hydroxylated (101) surface of α-cristobalite SiO2, 4.9 OH nm⁻², all single silanols, reaction O-H* + BBr3 → O-BBr2* + HBr (first ligand exchange), 1.63 nm² simulation cell; transition-state theory on ωB97M-V//r²SCAN+rVV10 (remark: r2SCAN+rVV10 missed its lab check on barriers); log10 of the rate of crossing the barrier in s⁻¹ (from the gas at 1 Torr, per free site, 300 °C): 4.1; log10 of the rate of crossing the barrier in s⁻¹ (from the gas at 1 Torr, per free site, 400 °C): 3.5; log10 of the rate constant of crossing the barrier in s⁻¹ (from the adsorbed state, 100 °C): 8.3; log10 of the rate constant of crossing the barrier in s⁻¹ (from the adsorbed state, 200 °C): 9.1; log10 of the rate constant of crossing the barrier in s⁻¹ (from the adsorbed state, 300 °C): 9.7; log10 of the rate constant of crossing the barrier in s⁻¹ (from the adsorbed state, 400 °C): 10.1